First-principles data

With DFT (LDA), we obtain for NbCuZn2 (Cmmm) an electronic DOS in a window of about ±0.4 eV centered on the Fermi energy of 0.417 states/eV per atom. Calculations on CaSr2InO (P4/mmm) with DFT (r2SCAN) yield an electronic DOS in a window of about ±0.4 eV centered on the Fermi energy of 0.474 states/eV per atom and a largest normal-mode wavenumber at the simulation cell's Brillouin-zone center of 382.4 cm^-1. Calculations on GdIr2Si2 (I4/mmm) (+2% biaxial strain in the (001) plane, other dimensions held) with hybrid DFT (HSE06) yield an electronic DOS in a window of about ±0.4 eV centered on the Fermi energy of 0.246 states/eV per atom, a largest local magnetic moment (spin contribution) of 7.141 μB, a total energy per atom referenced to zero strain of 19.14 meV/atom and an average in-plane stress (tensile positive) of 8.874 GPa. Calculations on Ta2TiMo9 (Immm) with vdW-DF-C09 yield an electronic DOS in a window of about ±0.4 eV centered on the Fermi energy of 0.557 states/eV per atom. With DFT (LDA), we obtain for Ca2YSe3 (C2/m) an electronic DOS in a window of about ±0.4 eV centered on the Fermi energy of 0.279 states/eV per atom. Calculations on La2YFeRu2Si6 (C2) with DFT (LDA) yield an electronic DOS in a window of about ±0.4 eV centered on the Fermi energy of 0.647 states/eV per atom. With r2SCAN+rVV10+SOC, we obtain for TaV3Ga4 (Cm) an electronic DOS in a window of about ±0.4 eV centered on the Fermi energy of 0.510 states/eV per atom. With SOGGA, we obtain for CuGe2Sb2As (Cm) an electronic DOS in a window of about ±0.4 eV centered on the Fermi energy of 0.150 states/eV per atom and a formation energy referenced to the Imm2 phases of CuGe2As3 and CuGe2Sb3 of -7.320 meV/atom. Calculations on NbTeS4 (C2/m) with DFT (LDA) yield an electronic DOS in a window of about ±0.4 eV centered on the Fermi energy of 0.496 states/eV per atom and a largest normal-mode wavenumber at the simulation cell's Brillouin-zone center of 325.4 cm^-1. Calculations on NbSi5C6 (P3m1) with rSCAN yield an electronic DOS in a window of about ±0.4 eV centered on the Fermi energy of 0.181 states/eV per atom. Calculations on ZrTa3SiGe3Te4 (Cm) with HSE06+D3(BJ) yield an electronic DOS in a window of about ±0.4 eV centered on the Fermi energy of 0.330 states/eV per atom and a formation energy referenced to the I4mm phases of ZrTa3Si4Te4 and ZrTa3Ge4Te4 of 1.359 meV/atom. With DFT (PBEsol), we obtain for Ba4Pd4Te3Se (Imm2) an electronic DOS in a window of about ±0.4 eV centered on the Fermi energy of 0.175 states/eV per atom, a largest normal-mode wavenumber at the simulation cell's Brillouin-zone center of 174.4 cm^-1 and a formation energy referenced to the P63/mmc phases of BaPdTe and BaPdSe of 7.210 meV/atom. Calculations on BaNiO3 (Pm-3m) with LAK yield an electronic DOS in a window of about ±0.4 eV centered on the Fermi energy of 0.896 states/eV per atom and a largest local magnetic moment (spin contribution) of 1.045 μB. With N12, we obtain for TiGeTe4 (P21212) an electronic DOS in a window of about ±0.4 eV centered on the Fermi energy of 0.554 states/eV per atom. Calculations on Ta5Mo (Cmmm) with DFT (r2SCAN) yield an electronic DOS in a window of about ±0.4 eV centered on the Fermi energy of 1.111 states/eV per atom and a largest normal-mode wavenumber at the simulation cell's Brillouin-zone center of 194.4 cm^-1. With PBEsol+SOC, we obtain for Ti3Ag (P6_3/mmc) an electronic DOS in a window of about ±0.4 eV centered on the Fermi energy of 1.573 states/eV per atom. Calculations on LaCo2NiC (P4/mmm) with hybrid DFT (HSE06) yield an electronic DOS in a window of about ±0.4 eV centered on the Fermi energy of 0.277 states/eV per atom and a largest normal-mode wavenumber at the simulation cell's Brillouin-zone center of 647.8 cm^-1. Calculations on Ti3C2Ge (P6_3/mmc) ((0001) in-plane biaxial strain of -0.8%) with r2SCAN+SOC yield an electronic DOS in a window of about ±0.4 eV centered on the Fermi energy of 0.308 states/eV per atom, a total energy per atom referenced to zero strain of 2.140 meV/atom and an average in-plane stress (tensile positive) of -3.461 GPa. With HSE06+D3(BJ), we obtain for LiSeS7 (Cm) an electronic DOS in a window of about ±0.4 eV centered on the Fermi energy of 0.198 states/eV per atom and a formation energy referenced to the C2/m phases of LiSe8 and LiS8 of -1.637 meV/atom. Calculations on Y2AgHgGa4Al2 (C222) with vdW-DF3-opt2 yield an electronic DOS in a window of about ±0.4 eV centered on the Fermi energy of 0.306 states/eV per atom and a formation energy referenced to the I-4m2 phases of YAgGa2Al and YHgGa2Al of -7.042 meV/atom. Calculations on Ge3Sb2SeTe5 (R3m) with vdW-DF3-opt1 yield an electronic DOS in a window of about ±0.4 eV centered on the Fermi energy of 0.308 states/eV per atom. Calculations on Nb3CN2 (Amm2) with hybrid DFT (HSE06) yield an electronic DOS in a window of about ±0.4 eV centered on the Fermi energy of 0.189 states/eV per atom. With DFT (r2SCAN), we obtain for Al3N2P (P3m1) (+4.5% shear strain between [0001] and [11-20]) an electronic DOS in a window of about ±0.4 eV centered on the Fermi energy of 0.035 states/eV per atom, a total energy per atom referenced to zero strain of 5.774 meV/atom and a stress in shear of 3.097 GPa. Calculations on CaCdCu4O6 (Pmm2) ((100) in-plane biaxial strain of -1.5%) with r2SCAN+SOC yield an electronic DOS in a window of about ±0.4 eV centered on the Fermi energy of 0.283 states/eV per atom, a total energy per atom referenced to zero strain of 1.915 meV/atom and an average in-plane stress (tensile positive) of -1.734 GPa.